Calculated properties

Formula  System  Method  Remark  Result
Rh(acac)(CO)2(ads) → Rh(CO)2(ads) + acac(ads) on Rh(211) at a precoverage of 11.2 H nm⁻²  1.78 nm² cell, acac: acetylacetonate  harmonic transition-state theory on rev-vdW-DF2  this method missed its lab check on clean surfaces' barriers; may be too fast, as any rise to the separated fragments isn't counted  log₁₀ of the forward rate constant kf (s⁻¹) at 200 °C 9.0; log₁₀ of the forward rate constant kf (s⁻¹) at 300 °C 9.6; log₁₀ of the forward rate constant kf (s⁻¹) at 400 °C 10.1; log10 γ (reaction probability per gas-phase collision with the surface, no blocking by the layer, 300 °C) 0.0
the reaction cyclo[C(CH3)CH2CH2CH2CH]* → cyclo[C(CH3)CH2CH2CHCH]* + H* on Ir(100)  -  harmonic transition-state theory on r²SCAN+rVV10//rev-vdW-DF2  the same calculation in rev-vdW-DF2 missed its lab check on barriers  log₁₀ of the forward rate constant kf (s⁻¹) at 200 °C 10.2; log₁₀ of the forward rate constant kf (s⁻¹) at 300 °C 10.7; log₁₀ of the forward rate constant kf (s⁻¹) at 400 °C 11.1; log₁₀(k_−1/s⁻¹), reverse step, per site with θ = 1 for each reacting adsorbate, T = 300 °C 4.7; log10 of the reactive sticking coefficient at 300 °C 0.0